Simulation summary

MnCu3Te2Se2 [Cmm2] | DFT-PBEsol | bulk modulus K: 32 GPa